SnGe5Te6 (Cm), In incorporated on the Ge sublattice (site 4 of 5), 1/15 substitution
functional: DFT-r2SCAN
energy of substitution: -0.4 eV

vanadium telluride (V3Te2) (I4/mmm), Se incorporated on the Te sublattice, 1/10 substitution
functional: r2SCAN+D3(BJ)
energy of substitution: -0.8 eV

intermetallic HfZrAg (P4/nmm), Pb incorporated on the Ag sublattice, 1/8 substitution
functional: vdW-DF-cx
remark: doubtful: it includes the strain energy of another functional's geometry
energy of substitution: 0.0 eV

scandium copper oxide (ScCu2O4) (C2/c), La incorporated on the Sc sublattice, 1/4 substitution
functional: MACE-MPA-0 (machine-learned potential)
energy of substitution: -0.1 eV

Pt5Se6Te4 (P-1), P incorporated on the Se sublattice (site 2 of 3), 1/12 substitution
functional: PET-OMat-S (machine-learned potential)
remark: doubtful: it includes the strain energy of another functional's geometry
energy of substitution: 0.4 eV

cubic KTO, Co incorporated on the Ta sublattice, 1/8 substitution
functional: DFT-PBEsol
remark: doubtful
energy of substitution: 10.1 eV

Mg6Si2N (Fm-3m), Co incorporated on the Mg sublattice, 1/48 substitution
functional: DFT-PBEsol
energy of substitution: 1.2 eV

TaMoSi2C4 (P3m1), Ga substituting for Mo, 1 in 4
functional: DFT-r2SCAN
energy of substitution: 0.4 eV

strontium hafnium titanium oxide (Sr2HfTiO6) (C2/m), Zr incorporated on the Ti sublattice, 1/4 substitution
functional: DFT-PBEsol
energy of substitution: -0.5 eV

W2V2S7Se (P3m1), Cl incorporated on the S sublattice (site 6 of 7), 1/21 substitution
functional: r2SCAN+D3(BJ)
remark: doubtful: it includes the strain energy of another functional's geometry
energy of substitution: -0.4 eV

intermetallic BaMgPt2Zn (I-4m2), Ir incorporated on the Pt sublattice, 1/10 substitution
functional: GAM
remark: doubtful: it includes the strain energy of another functional's geometry
energy of substitution: 1.4 eV

D03 triiron aluminide, Mn incorporated on the Al sublattice, 1/8 substitution
functional: DFT-r2SCAN
energy of substitution: 0.6 eV

strontium copper arsenide (SrCu4As2) (P42/mnm), Mg incorporated on the Cu sublattice, 1/16 substitution
functional: r2SCAN-L
remark: doubtful: it includes the strain energy of another functional's geometry
energy of substitution: -0.6 eV

strontium titanium niobium oxide (SrTi2Nb2O6) (Cmmm), N incorporated on the O sublattice (3-fold site), 1/18 substitution
functional: DFT-r2SCAN
remark: doubtful: it includes the strain energy of another functional's geometry
energy of substitution: 3.2 eV

barium thallium sulfide (BaTl2S2) (R-3m), In incorporated on the Tl sublattice, 1/14 substitution
functional: MACE-MPA-0 (machine-learned potential)
remark: doubtful: it includes the strain energy of another functional's geometry
energy of substitution: 0.3 eV

HfZrCS (P-3m1), Br incorporated on the S sublattice, 1/8 substitution
functional: PET-MAD-S 1.6 (machine-learned potential)
energy of substitution: 2.1 eV